| crystal | symmetry | case | theory | remark | result |
|---|---|---|---|---|---|
| tetragonal LaRu₂Si₂N | I4/mmm, tetragonal | +3% uniaxial strain along [110], other dimensions held | r²SCAN | - | average distance from each atom to its closest neighbor 2.143 Å; d_min(Si–first shell) 1.747 Å; distance from Si to its farthest first-shell neighbor 1.747 Å |
| orthorhombic perovskite LaGaO₃ | - | +1.5% shear strain between [001] and [010] | HSE | without LO-TO splitting | maximum zone-center phonon frequency (no LO-TO splitting) 710 1/cm |